Calculated properties

Formula  Symmetry  Case  Theory  Remark  Result
Sc4PdAg3  P4/mmm  (110) surface, 9.4 Å film  HSE03  -  calculated band gap 0.0 eV
tetragonal Fe1 Mn2 Ni2 Pd1  P4mm  -  PBEsol  -  formation energy 0.0 eV/atom
tetragonal Cu2 In1 Sc2  P4/mbm  (100)-oriented surface, slab thickness = 3.6 Å  HSE06  doubtful: it includes the strain energy of another functional's geometry  surface energy 1.4 J/m2
Mg3Gd2Ni2  Cmmm  -  r2SCAN  -  density of states within about 0.2 eV of the Fermi level 0.580 states/eV per atom; spin polarisation near the Fermi level 11.34 %; largest spin moment on one atom 6.890 μB
cubic In2 Rh1  Fm-3m  (311)-oriented surface, slab thickness = 11.4 Å  r²SCAN+SOC  doubtful  density of states within about 0.2 eV of the Fermi level 0.537 states/eV per atom
rhombohedral Co1 Rh4  R-3m  -  r2SCAN  doubtful  lowest optical phonon at the zone centre (negative if imaginary) 57.29 cm⁻¹
Hf1 Pt1 S3 Se1  -  P substitutional on Se in a sheet, doped with 16.7% phosphorus  HSEsol  -  calculated widest gap near the Fermi level 1.380 eV; calculated gap between filled and empty levels 1.380 eV; net spin moment of the cell 1 μB; largest spin moment on one atom 0.329 μB
tetragonal ordered CsKTe0.25Se0.75  I4mm  -  r2SCAN  -  transverse speed of sound in a polycrystal 1.328 km/s; elastic Debye temperature 127.3 K